First-principles data

With harmonic transition-state theory on optB88-vdW//rev-vdW-DF2, we obtain for CH₄(a) → CH₃(a) + H(a) on IrAl(110)-Al/Ir (remark: the same calculation in rev-vdW-DF2 missed its lab check on barriers) a log10 of the rate constant of the forward reaction in s⁻¹ at 200 °C of 3.5, a log10 of the rate constant of the forward reaction in s⁻¹ at 300 °C of 4.7, a log10 of the rate constant of the forward reaction in s⁻¹ at 400 °C of 5.6, a log10 of the reverse rate constant in s⁻¹ at 300 °C, per site at unit coverages of 5.5 and a log10 of the reactive uptake coefficient per gas-surface collision at T = 300 °C of -6.6.
With DFT (r2SCAN), we obtain for the Σ31 (651)[-111] symmetric tilt grain boundary in bcc W a maximum interstitial hole radius (hole center to nearest nucleus) of 2.09 Å.
With RPBE, we obtain for substitutional N (N_Si) in the off-centre configuration in Ru₂Si (space group Pnma, no. 62) (remark: not checked against measurements) a formation energy above that of the most favorable N site, at the Ru-rich extreme where the formation energy of a native defect falls to zero of 0.35 eV, a formation energy above that of the most favorable N site, at the Si-rich extreme where the formation energy of a native defect falls to zero of 1.66 eV and a formation energy relative to the most stable N site, at the midpoint of the chemical potential range of 1.01 eV.
With r2SCAN+rVV10 on r2SCAN geometries, we obtain for an extra Al atom in amorphous silicon oxycarbide with 9% C and no H (charge 0, mean over cells) (remark: not checked against measurements; the glass is a bond-switching model; charge or spin leaves the guest in some cells) an activation barrier for moving 10 Å from the ground-state site of 3.12 eV.
Calculations on the aqueous equilibrium [Ni(C4H5O6)(H2O)4]⁺ + H2O ⇌ [Ni(C4H4O6)(H2O)5] + H⁺ (ligand, in any protonation state: L-tartrate) with ωB97M-V/C-PCM//B3LYP-D4 with no outer waters and a literature proton hydration energy (remark: the same calculation in ωB97M-V/SMD missed its lab check) yield a −log₁₀ Ka (T = 25 °C) of -1.2.
With r2SCAN with semicore states, we obtain for an O atom (bonded to 3 Ga at 1.85 to 1.91 Å) in amorphous indium-gallium oxide (1:1 In:Ga) (defect-free, quenched sample 2) (remark: such values missed their lab check; a learned potential made the glass) a nuclear quadrupole coupling constant C_Q of ¹⁷O of 5.95 MHz.
Calculations on Rh(111) with one Rh atom 2.2 Å below the surface replaced by Sb with RPBE on rescaled rev-vdW-DF2 geometries (remark: the same calculation in rev-vdW-DF2 missed its lab check on pure metals) yield a Sb-on-Rh defect formation energy E_f (chemical potentials: gas-phase SbH₃ − 3/2 H₂ for Sb, elemental solid for Rh) of -1.51 eV and a segregation energy relative to the equivalent site 4.3 Å below the surface (negative if this site is favored) of -0.22 eV.
With r2SCAN with semicore states, we obtain for a Ga atom (bonded to 4 O at 1.84 to 1.94 Å) in amorphous InGaZnO4 (cooled at 270 K/ps) (defect-free, quenched sample 2) (remark: such values missed their lab check; a learned potential made the glass; the sign means little, as η is near 1) a C_Q (e²qQ/h) of ⁷¹Ga of 31.2 MHz.
Calculations on an O atom (bonded to 1 In and 3 Zn; 3.81 Å from the defect) at interstitial H (charge -1; as a hydroxyl; nearest metals Zn at 2.3 Å, Zn at 2.3 Å, Zn at 2.5 Å, In at 2.6 Å and Ga at 2.7 Å) in amorphous In-Ga-Zn-O (In:Ga:Zn = 5:1:6) with HSE06 on r2SCAN geometries (remark: such values missed their lab check; a learned potential made the glass; it may ionize in a larger cell; metals trap two of the electrons, and in HSE06 such forms are almost never as stable as charge +1; includes a lasting rearrangement of the glass) yield a nuclear quadrupole coupling constant C_Q of ¹⁷O of 1.60 MHz.
With DFT (r2SCAN), we obtain for the Y(Al) defect in alpha-aluminium oxide (neutral) a minimum principal value of the onsite force-constant tensor Φii of the yttrium atom of 17.0 eV/Å², an on-site force constant of Y along the intermediate principal axis of 32.8 eV/Å² and a largest eigenvalue of the on-site force-constant matrix of Y of 32.8 eV/Å².
Calculations on a free-standing 0.63 nm thick (110) film of RuAl (space group Pm-3m) (3 atomic layers, with 7.9 O atoms/nm² adsorbed in an ordered layer on the top face) with PBEsol on rescaled r2SCAN geometries (remark: functionals differ widely on its moments) yield a maximum atomic magnetic moment of 0.00 μB.
Calculations on the reaction Ni(cyclo[CCHCHCHCH])(CH2CHCH2)* → Ni(CH2CHCH2)* + cyclo[CCHCHCHCH]* on Ni-terminated δ-Ni2Si(100) (axes b < a < c) with RPBE//rev-vdW-DF2 (remark: this method puts whole depositions too far uphill) yield a ΔE of reaction with adsorbates at infinite separation of 0.30 eV.
Calculations on the gas-phase reaction ZrCp(NMe2)3 → ZrCp(NMe2)2 + NMe2 with a collision-limit estimate on PBE0-D3(BJ) (remark: not checked against measurements) yield an upper-bound log10 k(p→∞) at 200 °C, with k in s⁻¹ of -16.5, an upper-bound log10 k(p→∞) at 300 °C, with k in s⁻¹ of -10.2 and an upper-bound log10 k(p→∞) at 400 °C, with k in s⁻¹ of -5.7.
With a mean-field microkinetic model on r2SCAN+rVV10//rev-vdW-DF2 (worse than guessing on published processes), we obtain for the Ir(EtCp)(CO)2/purge/H₂O/purge cycle for thermal ALD of Ir on Ir(111) (doses: 10 Pa for 2 s then 100 Pa for 10 s, with 5 s purges) (remark: this model missed its lab check; the precursor already loosens a ligand as it lands; the model has no sink for the precursor's carbon, so any that stays limits growth) an ALD window lower temperature limit, 50–400 °C scan of 350 °C.
With transition-state theory with Eckart tunneling on r2SCAN-D4//ωB97X-D3(BJ) (ωB97X-V for some structures), we obtain for the gas-phase ligand exchange RuCl4 + SiH3N(CH3)2 → Ru(N(CH3)2)Cl3 + SiH3Cl (remark: not checked against measurements; a ground state's spin is unsure; overstated, as the saddle lies below the reactants) a common logarithm of the high-pressure limiting rate coefficient in cm³ molecule⁻¹ s⁻¹ at 100 °C of -11.9, a common logarithm of the high-pressure limiting rate coefficient in cm³ molecule⁻¹ s⁻¹ at 200 °C of -12.8, a common logarithm of the high-pressure limiting rate coefficient in cm³ molecule⁻¹ s⁻¹ at 300 °C of -13.2 and a common logarithm of the high-pressure limiting rate coefficient in cm³ molecule⁻¹ s⁻¹ at 400 °C of -13.5.
With r2SCAN+rVV10, we obtain for a free-standing (201) film of 7 cation layers cut from antipolar orthorhombic (Pbca) Hf0.5Zr0.5O2 (indexed on a 10.0 × 5.2 × 5.1 Å cell, Hf and Zr in alternate planes, bare) (remark: the same calculation in HSE06 missed its lab check; the k-mesh can miss a band edge) a bulk-based ionization potential (IP) of the surface with higher E_vac of 6.45 eV and a depth of the bulk valence band maximum below the lower of the two surface vacuum levels of 6.41 eV.
With LAK on r2SCAN geometries, we obtain for an O atom (bonded to 1 Ga and 2 Zn; 2.84 Å from the defect) at an O vacancy holding one H (charge +1; as H on metal; the missing O was bonded to 2 Ga and 1 Zn; nearest metals Ga at 1.8 Å, Zn at 1.9 Å, Zn at 2.5 Å, Ga at 3.2 Å and Zn at 3.6 Å) in amorphous gallium-zinc oxide (1:2 Ga:Zn) (remark: such values missed their lab check; a learned potential made the glass; includes a lasting rearrangement of the glass) a nuclear quadrupole coupling constant C_Q of ¹⁷O of 5.06 MHz.
Calculations on the gas-phase reaction Mg(OtBu)2 → Mg(OtBu) + OtBu with a collision-limit estimate on ωB97M(2)//PBE0-D3(BJ) (remark: not checked against measurements) yield an upper-bound log10 k(p→∞) at 200 °C, with k in s⁻¹ of -24.1, an upper-bound log10 k(p→∞) at 300 °C, with k in s⁻¹ of -16.5 and an upper-bound log10 k(p→∞) at 400 °C, with k in s⁻¹ of -11.3.
Calculations on the reaction [C4H9S]* + MoCp2H2 → H* + [C4H9S]MoH(C5H5)2 (MoCp2H2 = bis(cyclopentadienyl)dihydridomolybdenum) at a full inhibitor layer of butanethiol (bound by BuSH → C4H9S* + ½ H2; 5.9 per nm²) on bare Mo(110) (1.54 nm² cell, gas at 10 Pa) with transition-state theory on optB88-vdW//r2SCAN+rVV10 (remark: not checked against measurements; a higher saddle may lie on the way; from a constrained structure, not a true saddle; other bonds change too; the top may be a constrained point on the way into the layer; with estimated vibrations) yield a log10(k/s⁻¹) from the adsorbed state at 250 °C of -39.7.
With rev-vdW-DF2 on r2SCAN+rVV10 geometries, we obtain for one NO molecule in organosilicate glass (SiCOH) with 25% of its bridges as Si-CH₂-Si (Si₃₂C₁₆O₄₈H₃₂ model) (remark: not checked against measurements; the glass is a bond-switching model; the search can miss sites where the gas takes an electron or reacts) an activation energy for permeation, from the gas phase to the top of the easiest path through the glass (median of 5 cells) of 0.47 eV.
With r2SCAN + T-matrix and Boltzmann transport, we obtain for Ni on B's site in cubic BAs (space group F-43m) (charge -1, 2 unpaired electrons, no free-carrier scattering) (remark: this method missed its lab check on dopants that give free carriers; leaves out scattering by the defect's spin or reorientation) a κph (T = 300 K, n_def = 1 × 10¹⁷ cm⁻³) of 1410 W/mK, a lattice thermal conductivity at room temperature for a defect concentration of 1 × 10¹⁸ cm⁻³ of 1150 W/mK, a lattice thermal conductivity at room temperature for a defect concentration of 1 × 10¹⁹ cm⁻³ of 459 W/mK and a lattice thermal conductivity κL (300 K, 1e20 defects/cm³) of 90.4 W/mK.
With PBE0-D3(BJ)/SMD//B3LYP-D4, we obtain for the aqueous cleavage of the Si-O bond of Si((CH2)3NH2)(OH)2-OSiH3 (a cluster model of a low-k film or a silane's monolayer) by water (3 further explicit waters, in pure water, an alternative to the lowest path found, associative path) (remark: this method missed its lab check) an overall free-energy barrier ΔG‡ (25 °C, largest climb from the reactants or any earlier minimum) of 70.2 kJ mol⁻¹.
With HSE06 on r2SCAN geometries, we obtain for an In atom (bonded to 6 O; 3.44 Å from the defect) at an O vacancy holding two H (charge 0; as two H on metals; the missing O was bonded to 2 In, 1 Ga and 1 Zn; nearest metals In at 1.8 Å, Ga at 2.1 Å, Zn at 2.4 Å, In at 2.4 Å and In at 3.4 Å) in amorphous In-Ga-Zn-O (In:Ga:Zn = 2:3:1) (remark: such values missed their lab check, which had only other elements; a learned potential made the glass) a QCC C_Q for In-115 of 145 MHz.
Calculations on the gas-phase reaction In(NEtMe)3 + NH3 → In(NH2)(NEtMe)2 + HNEtMe with ωB97M(2)//PBE0-D3(BJ) (remark: not checked against measurements) yield a reaction enthalpy at 298 K of -1.5 kJ mol⁻¹.
Calculations on the recoil ejection of S from the surface of bare zinc-blende ZnS(110) (kick along the outward normal to the S atom, which has 3 S-Zn bonds to the surface and lies 0.01 Å below the highest atom, 1.22 nm² cell at 0 K, one trajectory after a recoil of 7.819 eV) with r2SCAN molecular dynamics yield a kinetic energy of S along the surface normal at t = 105.14 fs of 0.40 eV.
Calculations on a free-standing (010) slab of polar orthorhombic (Pca21) ZrO₂ with 8 cation layers (polar axis c, in-plane lattice relaxed, with areas as cut, bare) with r2SCAN+rVV10 (remark: not checked against measurements) yield a cation interlayer distance d_1,2, counted from the surface and averaged over the two sides of the slab of 2.274 Å, a cation interlayer distance d_2,3, counted from the surface and averaged over the two sides of the slab of 2.711 Å, a cation interlayer distance d_3,4, counted from the surface and averaged over the two sides of the slab of 2.346 Å and a cation interlayer distance d_4,5, counted from the surface and averaged over the two sides of the slab of 2.704 Å.
Calculations on WCl₅ on the bare MgO(100) surface (coverage 0.71 per nm², intact) with rev-vdW-DF2//r2SCAN+rVV10 (remark: not checked against measurements; a bond of the surface opens) yield an adsorption energy E_ads (negative = exothermic) of -2.61 eV.
Calculations on the loss of one H atom from adsorbed Ru(CH₂CHCHCH₂) to the Ru(101̄1) surface, leaving Ru(CH₂CHCHCH)* and H* with harmonic transition-state theory on r2SCAN+rVV10//rev-vdW-DF2 (remark: the same calculation in rev-vdW-DF2 missed its lab check on barriers) yield a log10 of the rate constant of the forward reaction in s⁻¹ at 200 °C of 11.5, a log10 of the rate constant of the forward reaction in s⁻¹ at 300 °C of 11.7, a log10 of the rate constant of the forward reaction in s⁻¹ at 400 °C of 11.9 and a log10 of the reverse rate constant in s⁻¹ at 300 °C, per site at unit coverages of 6.7.
Calculations on MoOCl4 adsorbed on amorphous WO3 with 4.1 OH per nm² (a model of tungsten's native oxide) (1.46 nm² cell) with rev-vdW-DF2//r2SCAN+rVV10 (remark: not checked against measurements; one patch of a glass that a learned potential made) yield an energy of molecular adsorption, with negative values meaning bound of -0.79 eV.
With harmonic transition-state theory on r2SCAN+rVV10//rev-vdW-DF2, we obtain for cleavage of chlorine from surface-bound AlCl2I, with AlClI and Cl both staying adsorbed, on Al3Ti(110) terminated by aluminum (remark: the same calculation in rev-vdW-DF2 missed its lab check on barriers) a log10 of the rate constant of the forward reaction in s⁻¹ at 200 °C of 10.3, a log10 of the rate constant of the forward reaction in s⁻¹ at 300 °C of 10.8, a log10 of the rate constant of the forward reaction in s⁻¹ at 400 °C of 11.1, a log10 of the reverse rate constant in s⁻¹ at 300 °C, per site at unit coverages of 11.7 and a log10 of the reactive uptake coefficient per gas-surface collision at T = 300 °C of 0.0.
With hybrid DFT (HSE06), we obtain for a-In-Ga-Zn-O (In:Ga:Zn = 1:4:1) containing an O_i defect (at a site where it rests at charge 0 as a peroxide ion, with O bonded to Ga at 1.96 Å, In at 2.28 Å, and O bonded to Ga at 1.97 Å, Ga at 2.11 Å) (remark: a learned potential made the glass; not checked against measurements, and a related check on crystals missed; one site in one model) an E(0/2-) - E_VBM of 1.85 eV.
With rev-vdW-DF2, we obtain for SiBrCl₃_ads → SiBrCl₂_ads + Cl_ads on silicon-terminated TaSi₂(101̄2) (remark: this method missed its lab check) an intrinsic activation energy of the surface step, from the adsorbed reactant of 0.46 eV and an ETS relative to the gas-phase reactant of 0.01 eV.